First-principles data

At the r²SCAN+rVV10 level, the etch step *Ru + *OH + HCl(g) → *Ru-Cl + H2O(g) (HCl turning OH into H2O; once the site has reacted with 1 HCl) on Ru(0001), with a quarter layer of O in hcp hollows (2×2) (lateral cell area of 1.01 nm²) shows a length of the Ru–Cl bond formed in the reaction, in the product geometry of 2.47 Å.